* potassium yttrium polyphosphate (KYP₄O₁₂) (C2/c), at T = 300 K: DFT-r2SCAN cubic forces at classical thermal displacements percent of harmonic 13, four phonon percent of heat carrying phonons scattering 15, tunnelling percent of conductivity 34
* YBiO4 (P21/c): r2SCAN + spin-orbit coupling (remark: The undoped crystal's own electrons and holes change the coefficient by 10 μV/K or more up to 10¹⁸ per cm³ at 900 K, and the second set's often at heavier doping and lower temperature too. Those values hang on the gap, and on giving electrons and holes the same relaxation time. r2SCAN usually makes a gap too narrow. HSE06 gives these bands a gap of 2.29 eV; The holes are so heavy that they may hop rather than move in bands, which the calculation assumes) undoped Seebeck coefficient with scattering by density of states (900 K) -747 μV/K